formula  space group  system  functional  remark  A_iso(¹⁷⁷Hf) [MHz]  ¹⁷⁷Hf anisotropic hyperfine parameter b (A∥ = a + 2b) [MHz]
monoclinic HfO2  P21/c, #14  Al_Hf-Cu_i complex, charge -1, spin 1/2, about C1 symmetry, nucleus: Hf with 7 O at 2.08 to 2.28 Å and 1 Cu at 2.60 Å, 2.6 Å from the atom with the most spin  DD-PBE0 on HSE06 geometries  hardly checked against measurements for such a metal; this charge is never the stable one; the orbital term is left out, and may be large; the isotropic part lacks core polarization  27.1  8.17